{"compound": "La4Y2O9", "space_group": "C2/m", "system": "-0.75% biaxial strain in the (100) plane", "method": "r2SCAN", "maximum distance from La to its first-shell neighbors [Å]": 2.884, "lattice strain Δd/d_0 of the (100) planes [%]": 0.863}
{"compound": "La2 Ni1 O4", "space_group": "Fmmm", "system": "+6.75% shear, axes [001] and [110]", "method": "r2SCAN", "remark": "doubtful: the cell's symmetry or starting geometry may have kept it from a lower structure", "maximum distance from La to its first-shell neighbors [Å]": 2.845}
{"compound": "La1 O9 Ta3", "space_group": "C2/m", "system": "+1.6% [001] uniaxial strain", "method": "PBEsol", "maximum distance from La to its first-shell neighbors [Å]": 2.812, "mean transverse normal strain [%]": -0.592}
{"compound": "La1 Zn2", "space_group": "Imma", "system": "(001) in-plane biaxial strain of -0.8%", "method": "r2SCAN", "maximum distance from La to its first-shell neighbors [Å]": 3.901, "lattice strain Δd/d_0 of the (001) planes [%]": 1.299}
{"compound": "La2 Pt1 Si6", "space_group": "Amm2", "method": "PBEsol", "maximum distance from La to its first-shell neighbors [Å]": 3.351}
{"compound": "Fe1 La4 Mn3 Si4", "space_group": "Pmm2", "system": "(001) in-plane biaxial strain of -3%", "method": "PBEsol", "maximum distance from La to its first-shell neighbors [Å]": 3.479, "lattice strain Δd/d_0 of the (001) planes [%]": 4.729}
{"compound": "B2 Cl1 La1 O4", "space_group": "P-1", "system": "external pressure of 12 GPa", "method": "PBEsol", "maximum distance from La to its first-shell neighbors [Å]": 2.635, "volume change [%]": -11.99}
{"compound": "NaLaZr2O6", "space_group": "Pmm2", "method": "PBE", "maximum distance from La to its first-shell neighbors [Å]": 2.771}